Calculated properties

amorphous Si3N4 with 4.3 NH2 and 4.3 NH per nm², reaction N-H* + MoO2Cl2 → N-MoO2Cl* + HCl at a full inhibitor layer of benzenethiol (bound by PhSH + NH2* → C6H5S* + NH3; 3.4 per nm²), less one molecule per cell,, 1.16 nm² cell by r2SCAN+rVV10 (remark: one patch of a glass that a learned potential made; the slab has a lower form) => TS bond length of the reacting Mo–N pair 1.98 angstrom, TS bond length of the reacting N–H pair 1.26 angstrom, TS bond length of the reacting Mo–Cl pair 3.61 angstrom, TS bond length of the reacting H–Cl pair 1.60 angstrom